Computed values

BEEF-vdW gives the CoGaGe (110) surface (F4̄3m, #216) (t_film = 11.8 Å) a density of states within about 0.2 eV of the Fermi energy of 0.692 states/eV per atom.
PBEsol predicts that the La₈Al₂Ge (001) surface (C2/m, #12) (t_film = 13.4 Å) has a density of states within about 0.2 eV of the Fermi energy of 1.094 states/eV per atom.
HSE06 gives the (11-20) surface of RuCoNi2 (P-6m2) (6.4 Å film) (remark: doubtful: the run may have ended in a false, metastable or unconverged electronic or spin state) a density of states within about 0.2 eV of the Fermi energy of 0.260 states/eV per atom, a spin polarization near the Fermi level of 0.95 % and a highest spin magnetic moment among all atomic sites of 2.134 μ_B.
HSE06 gives a (110)-oriented slab of PdCuZnAl (approximately 11 Å thick) a density of states within about 0.2 eV of the Fermi energy of 0.269 states/eV per atom.
WC predicts that a (101̄0)-oriented slab of Zr₃C₂N (~8 Å thick ({211} of the parent cubic lattice), outermost C replaced by Si) has a density of states within about 0.2 eV of the Fermi energy of 0.535 states/eV per atom.
PBEsol gives La₃Ni₂N₃P₂ (I4/mmm, #139) a density of states within about 0.2 eV of the Fermi energy of 0.326 states/eV per atom, a G_VRH of 84.47 GPa, a Young's modulus E in the Hill approximation of 214.9 GPa, an elastic tensor component C11 of 247.2 GPa, an elastic tensor component C12 of 101.0 GPa and an elastic tensor component C13 of 97.97 GPa.
r2SCAN predicts that a (001)-oriented slab of MoIrAl (~11 Å slab cut parallel to the {10-10} planes of the hexagonal parent structure) has a density of states within about 0.2 eV of the Fermi energy of 0.490 states/eV per atom.
PBEsol gives the MgY₃Ir₂RhZn₂ (010) surface (Amm2, #38) (t_film = 12.3 Å) a density of states within about 0.2 eV of the Fermi energy of 0.371 states/eV per atom.
HSE06 gives YPtPdIn (F4̄3m, #216) a density of states within about 0.2 eV of the Fermi energy of 0.399 states/eV per atom and a ⟨v_F⟩ of 8.483 10⁵ m/s.
r2SCAN gives ZrPd₂Cu (I4/mmm, #139) a density of states within about 0.2 eV of the Fermi energy of 0.384 states/eV per atom and a ⟨v_F⟩ of 5.310 10⁵ m/s.
r2SCAN predicts that the LaAg₄Al₂ (100) surface (I4/mmm, #139) (t_film = 7.0 Å) (remark: doubtful) has a density of states within about 0.2 eV of the Fermi energy of 0.495 states/eV per atom.
BEEF-vdW predicts that a nanosheet of Hf₃SnSe₆Te₂ (Cm, #8) (2-layer slab) has a density of states within about 0.2 eV of the Fermi energy of 0.184 states/eV per atom.
HSEsol gives the Ag₃Cu (112̄0) surface (P6̄m2, #187) (t_film = 7.0 Å) (remark: doubtful: the cells may differ in a second way, such as a distortion that only some of them made, so their differences needn't come from the stated change) a density of states within about 0.2 eV of the Fermi energy of 0.248 states/eV per atom.
r²SCAN+D3(BJ) gives a nanosheet of Nb₃Se₂ (I4/mmm, #139) (1-layer) a density of states within about 0.2 eV of the Fermi energy of 0.342 states/eV per atom.
r2SCAN gives the (100) surface of LaSc2Rh9 (C2/m) (8.4 Å film) a density of states within about 0.2 eV of the Fermi energy of 0.912 states/eV per atom.
r2SCAN gives the RuZn₃ (100) surface (I4/mmm, #139) (t_film = 7.4 Å) a density of states within about 0.2 eV of the Fermi energy of 0.584 states/eV per atom.